Calculated properties

DFT (r2SCAN) predicts that Ba2GeBi5 (space group I4mm) has a DOS within ~0.4 eV of E_F of 0.478 states/eV per atom. DFT (PBEsol) gives Cᵢ (q = 0) in Ca₂Zn₃Ga₄Sn (space group No. 115) (periodic cell with 30 atoms) a DOS within ~0.4 eV of E_F of 0.290 states/eV per atom.